First-principles data

When the Mo_Nb^{0} defect in MoNbAs3 (C2/m) (30-atom cell, chemical potentials of the pure elements) is calculated with DFT-HSE06 (remark: doubtful: it includes the strain energy of another functional's geometry), the defect formation enthalpy ΔHf is 0.63 eV. We ran PET-OMat-S (machine-learned potential) on the V_Rb^{0} defect (11-fold site) in Rb2CoI4 (P21/m) (28-atom cell, chemical potentials of the pure elements) and found that its defect formation enthalpy ΔHf is 3.10 eV. We ran PET-MAD-S 1.6 (machine-learned potential) on the V_S^{0} defect (next to 6 Sn) in SnPbS2 (Pmmm) (24-atom cell, chemical potentials of the pure elements) and found that its defect formation enthalpy ΔHf is 2.52 eV. We ran DFT-r2SCAN on the V_Nb^{0} defect (3-fold site) in NbN (P-62m) (36-atom simulation cell, N-rich chemical potentials) and found that its defect formation enthalpy ΔHf is 2.23 eV. We ran DFT-r2SCAN on the V_Ru^{0} defect in RuCu2Al3 (P4/mmm) (24-atom cell, chemical potentials of the pure elements) and found that its defect formation enthalpy ΔHf is 2.27 eV. We ran r2SCAN+SOC on a neutral P vacancy in BaZn3P3 (Pm-3n) (28-atom cell, from the pure elements) and found that its defect formation enthalpy ΔHf is 1.66 eV. We ran DFT-r2SCAN on the Au_Pd^{0} defect (next to 10 Au and 2 Pd) in Pd3Au7 (C2/m) (30-atom simulation cell, Au-rich chemical potentials) and found that its defect formation enthalpy ΔHf is -0.14 eV. We ran DFT-PBEsol on the V_Ti^{0} defect (3-fold site) in Ti3Ta2Al2C3 (R-3m) (40-atom cell, chemical potentials of the pure elements) and found that its defect formation enthalpy ΔHf is 6.21 eV. We ran DFT-HSE06 on the V_Cu^{0} defect in Sr2CaCu2 (P4/mbm) (30-atom cell, chemical potentials of the pure elements) (remark: doubtful: it includes the strain energy of another functional's geometry) and found that its defect formation enthalpy ΔHf is 0.35 eV. We ran PET-OMat-S (machine-learned potential) on the V_In^{0} defect (site 3 of 3) in In3Ga3AsSb5 (P3m1) (36-atom cell, chemical potentials of the pure elements) and found that its defect formation enthalpy ΔHf is 1.66 eV. We ran rVV10 on the Hf_Nb^{0} defect in HfNbTe4 (P-3m1) (24-atom cell, chemical potentials of the pure elements) and found that its defect formation enthalpy ΔHf is -1.14 eV. When the Rh_Ga^{0} defect (8-fold site) in YRh4CuGa2 (P4/mmm) (32-atom cell, chemical potentials of the pure elements) is calculated with DFT-r2SCAN, the defect formation enthalpy ΔHf is 3.59 eV. When a neutral Se vacancy (next to 2 Mo and 1 Re) in TaMo2ReSe8 (Pmm2) (24-atom cell, from the pure elements) is calculated with r2SCAN+rVV10, the defect formation enthalpy ΔHf is 2.67 eV. We ran DFT-PBEsol on the Li_i^{0} defect in BaZrP2 (R-3m) (28-atom cell, chemical potentials of the pure elements) and found that its defect formation enthalpy ΔHf is -0.16 eV. We ran PET-OMat-S (machine-learned potential) on the N_i^{0} defect in TaNb2Ir (P42/mmc) (32-atom cell, chemical potentials of the pure elements) and found that its defect formation enthalpy ΔHf is 0.91 eV. We ran DFT-r2SCAN on a neutral Sr interstitial in SrInBi2 (P4/mmm) (32-atom cell, from the pure elements) and found that its defect formation enthalpy ΔHf is -0.91 eV. We ran optB88-vdW on the Ru_W^{0} defect in WRu3Ge4 (R3) (32-atom cell, chemical potentials of the pure elements) (remark: doubtful: it includes the strain energy of another functional's geometry) and found that its defect formation enthalpy ΔHf is -1.03 eV. We ran DFT (LDA) on the V_B^{0} defect (site 2 of 6) in B8N3P4As (Pmm2) (64-atom cell, chemical potentials of the pure elements) (remark: doubtful: it includes the strain energy of another functional's geometry) and found that its defect formation enthalpy ΔHf is 2.17 eV. When the v_O^{0} defect (site 2 of 3) in V3O7 (Pmmn) (40-atom simulation cell, V-rich chemical potentials) is calculated with r2SCAN+D3(BJ) (remark: doubtful: it includes the strain energy of another functional's geometry), the defect formation enthalpy ΔHf is -1.14 eV. When the Zr_Hf^{0} defect (site 1 of 2) in Hf2ZrTiS8 (P3m1) (36-atom cell, chemical potentials of the pure elements) is calculated with r2SCAN+D3(BJ), the defect formation enthalpy ΔHf is 0.05 eV. We ran BEEF-vdW on a neutral Te vacancy (site 3 of 4) in Hf3Zr2S6Te4 (P1) (30-atom cell, from the pure elements) (remark: doubtful: it includes the strain energy of another functional's geometry) and found that its defect formation enthalpy ΔHf is 2.40 eV. When the Al_Y^{0} defect in YSc2AlN4 (R-3m) (32-atom cell, chemical potentials of the pure elements) is calculated with DFT-PBEsol, the defect formation enthalpy ΔHf is 1.76 eV. When the V_Si^{0} defect (next to 9 Mo and 1 Ni) in Mo9NiSi6 (C2) (32-atom cell, chemical potentials of the pure elements) is calculated with SOGGA11 (remark: doubtful: it includes the strain energy of another functional's geometry), the defect formation enthalpy ΔHf is 2.34 eV. We ran r2SCAN+SOC on the V_Ir^{0} defect (next to 4 Ir and 8 Nb) in Nb4Ir3Rh (Pmmm) (32-atom cell, chemical potentials of the pure elements) (remark: doubtful: it includes the strain energy of another functional's geometry) and found that its defect formation enthalpy ΔHf is 3.18 eV.